Calculated properties

Task: estimate the r²SCAN result for ZrAl3-type Pd3In (space group I4/mmm) (-1% biaxial strain in the (110) plane).
Answer: strain along the (110) plane normal 1.204 %

Task: estimate the r²SCAN result for the Ta-Ga compound Ta5Ga3 (space group No. 140) (biaxially strained by +0.8% in the (110) plane).
Answer: strain along the (110) plane normal -0.490 %

Q: What does r²SCAN give for ordered Hf0.2Zr0.8N (space group No. 139) (biaxially strained by +0.75% in the (110) plane)?
A: The strain along the (110) plane normal is -0.308 %.

Task: estimate the HSE06 result for ordered Mg0.25Cd0.25Hg0.5Se (space group No. 121) (biaxially strained by +2% in the (110) plane).
Answer: strain along the (110) plane normal -1.783 %

Q: What does r²SCAN give for the Hf-Pd compound HfPd (space group No. 129) (biaxially strained by -1.5% in the (110) plane)?
A: The strain along the (110) plane normal is 1.106 %.

Task: estimate the HSE06 result for zircon (ZrSiO4) (biaxially strained by +1% in the (110) plane).
Answer: strain along the (110) plane normal -1.185 %

Q: What does PBEsol give for calcium carbide (CaC2) (space group No. 139) (biaxially strained by -1.2% in the (110) plane)?
A: The strain along the (110) plane normal is 0.416 %.

Q: What does r²SCAN give for the Ru-Co-Al compound Ru3CoAl4 (space group No. 139) (biaxially strained by +1.5% in the (110) plane)?
A: The strain along the (110) plane normal is -1.139 %.

Q: What does r²SCAN give for Sr2Zn3Al5 (space group P-4m2) (-3% biaxial strain in the (110) plane)?
A: The strain along the (110) plane normal is 2.399 %.

Task: estimate the HSE06 result for stannite Cu2HgGeS4 (biaxially strained by -2% in the (110) plane).
Answer: strain along the (110) plane normal 1.553 %

Q: What does PBEsol give for the Ti-Co-Cu compound Ti4CoCu (space group No. 123) (biaxially strained by -1% in the (110) plane)?
A: The strain along the (110) plane normal is 1.025 %.

Task: estimate the r²SCAN result for epsilon-Ti2N (space group No. 136) (biaxially strained by +1.2% in the (110) plane).
Answer: strain along the (110) plane normal -0.610 %

Q: What does r²SCAN give for the Ti-Bi compound Ti7Bi (space group No. 139) (biaxially strained by +1.5% in the (110) plane)?
A: The strain along the (110) plane normal is -0.733 %.

Task: estimate the r²SCAN result for the Ta-Mo compound Ta6Mo (space group No. 139) (biaxially strained by -1.5% in the (110) plane).
Answer: strain along the (110) plane normal 1.674 %

Task: estimate the r²SCAN result for TaVSi2As2 (space group P4mm) (+3.6% biaxial strain in the (110) plane).
Answer: strain along the (110) plane normal -1.171 %

Q: What does r²SCAN give for ZrSiS (space group No. 129) (biaxially strained by -3% in the (110) plane)?
A: The strain along the (110) plane normal is 1.369 %.

Task: estimate the PBEsol result for strontium nickel manganese germanide (SrNiMnGe2) (space group No. 119) (biaxially strained by -0.5% in the (110) plane).
Answer: strain along the (110) plane normal 0.468 %

Q: What does HSE06 give for chalcopyrite CuGaSe2 (biaxially strained by +1.6% in the (110) plane)?
A: The strain along the (110) plane normal is -0.966 %.

Task: estimate the r²SCAN result for rutile MgF2 (biaxially strained by +2% in the (110) plane).
Answer: strain along the (110) plane normal -0.732 %

Q: What does HSE06 give for chalcopyrite AgInSe2 (space group I-42d) (+0.5% biaxial strain in the (110) plane)?
A: The strain along the (110) plane normal is -0.473 %.

Q: What does PBEsol give for the Mn-Mo-Pt-Ni compound Mn2Mo3Pt2Ni3 (space group No. 123) (biaxially strained by +2% in the (110) plane)?
A: The strain along the (110) plane normal is -2.232 %.

Q: What does r²SCAN give for the Mn-Pd compound MnPd8 (space group No. 139) (biaxially strained by -0.5% in the (110) plane)?
A: The strain along the (110) plane normal is 0.678 %.

Q: What does HSE06 give for chalcopyrite ZnSiAs2 (biaxially strained by -2.4% in the (110) plane)?
A: The strain along the (110) plane normal is 1.529 %.

Q: What does HSE06 give for magnesium silver tin selenide (MgAg2SnSe4) (space group No. 121) (biaxially strained by +1.5% in the (110) plane)?
A: The strain along the (110) plane normal is -1.361 %.

Q: What does PBEsol give for ordered Rb0.5K0.5Br0.5I0.5 (space group No. 123) (biaxially strained by +1.6% in the (110) plane)?
A: The strain along the (110) plane normal is -0.373 %.

Q: What does r²SCAN give for hafnium molybdenum silicide (Hf4MoSi3) (space group No. 140) (biaxially strained by +1.6% in the (110) plane)?
A: The strain along the (110) plane normal is -0.802 %.

Task: estimate the r²SCAN result for molybdenum nickel arsenide (MoNi9As2) (space group No. 123) (biaxially strained by +1.2% in the (110) plane).
Answer: strain along the (110) plane normal -1.064 %

Q: What does r²SCAN give for the Ag-Li compound Ag5Li3 (space group No. 123) (biaxially strained by -0.5% in the (110) plane)?
A: The strain along the (110) plane normal is 0.743 %.

Task: estimate the r²SCAN result for hafnium vanadium antimonide (HfVSb) (space group No. 139) (biaxially strained by +0.5% in the (110) plane).
Answer: strain along the (110) plane normal -0.191 %

Task: estimate the PBEsol result for thulium manganese germanide (TmMn2Ge2) (space group No. 139) (biaxially strained by -3% in the (110) plane).
Answer: strain along the (110) plane normal 1.746 %